## BaMnSi (P4/nmm)
r²SCAN+rVV10 results
average Bader charge of Ba: 1.10 e
average Bader charge of Mn: 0.47 e
average Bader charge of Si: -1.56 e

## C4H4N6S4Zn (P212121)
r²SCAN+rVV10 results
average Bader charge of Zn: 1.10 e
average Bader charge of C: 0.70 e
average Bader charge of N: -0.97 e
average Bader charge of H: 0.47 e
average Bader charge of S: 0.00 e

## YAgAl3 (I4mm)
DFT (r2SCAN) results
average Bader charge of Y: 1.63 e
average Bader charge of Ag: -2.43 e
average Bader charge of Al: 0.27 e

## Ni2Mn3Cr(PO4)6 (P1)
r²SCAN+U results
average Bader charge of Ni: 1.46 e
average Bader charge of Mn: 2.09 e
average Bader charge of Cr: 2.02 e
average Bader charge of P: 3.90 e
average Bader charge of O: -1.44 e